orthorhombic Zr₂VNi₄Si₄ (Imm2) by r²SCAN -> formation energy -0.78 eV/atom
orthorhombic In₃GaAs₂Sb₂ (Amm2), ε_biax = -2% in the (010) plane by PET-OMat-S (machine-learned potential) -> volume per atom 30.6 Å³/atom
Ba2AlO4 (I4/mmm) by SevenNet-l3i5 (machine-learned potential) -> shear modulus (VRH average) 38.71 GPa, aggregate Young's modulus Y (VRH) 100.5 GPa, elastic tensor component C11 132.6 GPa, elastic tensor component C12 67.35 GPa, elastic tensor component C13 54.55 GPa, elastic tensor component C33 132.0 GPa
orthorhombic MnFe₂Pb₃ (Cmmm) by DFT-LDA -> calculated energy gap 0.00 eV